DFT results

Formula & System & Method & Remark & Arrhenius E$_{des}$ for intact molecular desorption at 250 °C [eV] & log10[k$_{des}$,mol (s⁻¹)] at 150 °C & log10[k$_{des}$,mol (s⁻¹)] at 250 °C & log10[k$_{des}$,mol (s⁻¹)] at 350 °C & log10[k$_{des}$,mol (s⁻¹)] at 450 °C \\
\hline
a-SiO$_2$ (4.1 OH/nm²) & CF3COOH adsorbed, supercell area of 1.45 nm² & transition-state theory on rev-vdW-DF2//r2SCAN+rVV10 & not checked against measurements; one patch of a glass that a learned potential made; the slab has a lower form & 0.82 & 8.0 & 9.9 & 11.1 & 12.0 \\